First-principles data

## alpha-NbO₂ (I4₁/a, No. 88)
DFT-HSE06 results
calculated smallest direct gap: 1.65 eV

## tetragonal cesium tin chloride Cs₃Sn₂Cl₇ (I4/mmm, No. 139)
DFT-HSE06 results
calculated smallest direct gap: 1.73 eV

## monoclinic rubidium lithium tin oxide RbLiSnO₂ (C2/m, No. 12)
DFT-HSE06 results
calculated smallest direct gap: 3.24 eV

## GaAlSiO4 (Pna21)
DFT-HSE06 results
calculated smallest direct gap: 4.05 eV

## hexagonal Tl₂GeI₄ (P6̄2m, No. 189)
DFT-HSE06 results
calculated smallest direct gap: 2.44 eV

## orthorhombic NaLaGeSe₄ (Ama2, No. 40)
DFT-HSE06 results
calculated smallest direct gap: 2.21 eV

## monoclinic sodium magnesium beryllium fluoride NaMgBeF₅ (C2/c, No. 15)
DFT-HSE06 results
calculated smallest direct gap: 9.53 eV

## ScSeI (Pmmn)
r2SCAN+rVV10 results
calculated smallest direct gap: 1.75 eV